DFT results

formula; symmetry; system; method; remark; result
NiAs-type AuSn; -; +3% biaxial strain parallel to (10-10); PET-OMat-S (machine-learned potential); -; "strain energy Es 9.775 meV/atom; mean in-plane stress (negative in compression) 2.054 GPa"
wurtzite SiGe; P63mc; -1% uniaxial strain along [1-100]; r2SCAN; -; "strain energy Es 1.116 meV/atom; uniaxial tensile stress (negative in compression) -1.685 GPa"
monoclinic ordered Sn0.5Ge0.5; Cm; +1% biaxial strain parallel to (001); GFN1-xTB (tight binding); -; "strain energy Es 2.738 meV/atom; mean in-plane stress (negative in compression) 2.070 GPa"
cubic Cr6CdGe; Pm-3; +1.6% biaxial strain parallel to (001); MACE-MPA-0 (machine-learned potential); -; "strain energy Es 5.391 meV/atom; mean in-plane stress (negative in compression) 4.060 GPa"
monoclinic Ti2HfO5; Cm; -2.4% biaxial strain parallel to (001); PBE; doubtful: it includes the strain energy of another functional's geometry; strain energy Es 30.47 meV/atom
Sn2PtS2Se4; -; sheet, +1.6% biaxial strain in its plane; PBE; -; "strain energy Es 5.431 meV/atom; mean in-plane 2D stress (positive = tensile) 1.271 N/m"
rhombohedral BiSb3Te6; R3m; -3.6% [1-100] uniaxial strain, lateral dimensions fixed; PBE+D3(BJ); -; "strain energy Es 11.04 meV/atom; uniaxial tensile stress (negative in compression) -3.167 GPa"
orthorhombic PtSi; -; (001)-plane biaxial strain: +3%, cell clamped out of plane; PBE; doubtful; strain energy Es 29.30 meV/atom
orthorhombic TaAsO5; Pnma; +1.2% shear deformation between [100] and [001]; PBE; -; "strain energy Es 0.254 meV/atom; shear component of the stress tensor 0.451 GPa"
rhombohedral Mn3TeO6; R-3; +2% biaxial strain parallel to (0001); MACE-MPA-0 (machine-learned potential); not the ground state; "strain energy Es 6.202 meV/atom; mean in-plane stress (negative in compression) 3.852 GPa"
orthorhombic Si7C; Amm2; -2.4% biaxial strain parallel to (001); PET-OMat-S (machine-learned potential); -; "strain energy Es 10.85 meV/atom; mean in-plane stress (negative in compression) -4.194 GPa"
tetragonal MgZn2Te3; P-4m2; +2.25% shear deformation between [100] and [001]; PET-MAD-S 1.6 (machine-learned potential); -; "strain energy Es 1.254 meV/atom; shear component of the stress tensor 0.580 GPa"
orthorhombic SiO2; Ima2; +1.5% biaxial strain parallel to (100); PBEsol; -; "strain energy Es 0.669 meV/atom; mean in-plane stress (negative in compression) 0.396 GPa"
KNbO3; P4mm; -0.75% uniaxial strain along [110]; PBEsol; -; "strain energy Es 0.558 meV/atom; uniaxial tensile stress (negative in compression) -1.896 GPa"
ZrSnS4; -; 2D sheet, uniaxial strain εyy = +3%, y in-plane and ⊥ shortest lattice vector; PBE; -; "strain energy Es 5.384 meV/atom; uniaxial stress (tension positive) 1.510 N/m"
Hf3Zr2S3Se7; P3m1; +1.5% biaxial strain in the (0001) plane, other dimensions held; MACE-MPA-0+D3(BJ) (machine-learned potential); -; "strain energy Es 4.409 meV/atom; mean in-plane stress (negative in compression) 1.924 GPa"
BiSbTe3; R3m; -2.25% biaxial strain in the (0001) plane, other dimensions held; CHGNet 0.3.0+D3(BJ) (machine-learned potential); -; "strain energy Es 8.866 meV/atom; mean in-plane stress (negative in compression) -2.127 GPa"
trigonal AlBN2; P3m1; -3% biaxial strain parallel to (0001); WC; -; "strain energy Es 29.07 meV/atom; mean in-plane stress (negative in compression) -20.06 GPa"
monoclinic TiTa4VC4; C2/m; (001)-plane biaxial strain: +2%, cell clamped out of plane; PET-OMat-S (machine-learned potential); -; "strain energy Es 16.69 meV/atom; mean in-plane stress (negative in compression) 10.45 GPa"
rhombohedral ordered Mg0.5Zn0.5O; R-3m; -1% biaxial strain parallel to (0001); rigid-ion Morse (force field); -; "strain energy Es 2.201 meV/atom; mean in-plane stress (negative in compression) -3.861 GPa"
cubic Fe5Co3; Im-3m; +0.8% biaxial strain parallel to (001); EAM (force field); -; "strain energy Es 0.696 meV/atom; mean in-plane stress (negative in compression) 1.227 GPa"
MnFe2; C2/m; -1.5% uniaxial strain along [100]; MACE-MPA-0 (machine-learned potential); doubtful; "strain energy Es 1.532 meV/atom; uniaxial tensile stress (negative in compression) -3.075 GPa"
hexagonal InS; P-6m2; +1.5% biaxial strain parallel to (0001); PBE+D3(BJ); -; "strain energy Es 2.735 meV/atom; mean in-plane stress (negative in compression) 1.301 GPa"
cubic Tl2TeCl6; Fm-3m; +0.75% biaxial strain parallel to (001); LDA; -; "strain energy Es 0.107 meV/atom; mean in-plane stress (negative in compression) 0.258 GPa"